Computed values

formula  system  method  remark  theoretical E$_g$(charged) − E$_g$(neutral) for the undoped host with as many holes in jellium [eV]  increase in the optical gap ΔE$_g$,opt (undoped host, equal hole density in jellium) [eV]  hole optical effective mass (undoped host, same hole concentration, jellium background) [m_0]  unscreened plasma energy of the undoped host at the same hole concentration with a jellium background [eV]
ZnSe (F-43m) at a substitutional N doping level of 3.4×10²⁰ cm⁻³ (Se-site dopant fraction x = 1.56%)  periodic array of neutral dopants, at the undoped r2SCAN lattice, no spin-orbit coupling  LAK on r²SCAN geometries  the same calculation in HSE06 missed its lab check  0.006  0.185  0.704  0.820